First-principles data

DFT (PBE) run on InB3N4 [P3m1] finished: volume = 8.1 Å³/atom
MACE-MPA-0+D3(BJ) (machine-learned potential) run on ordered Ga0.5Al0.5P0.25Sb0.75 [Pm], +0.75% biaxial strain in the (001) plane finished: energy relative to the unstrained cell = 1.071 meV/atom, mean in-plane stress, positive in tension = 0.849 GPa